Computed values

Within r²SCAN, ordered MgZn0.5Cd0.5PtO4 (Imm2) is found to have a CBM effective mass of 0.47 mₑ.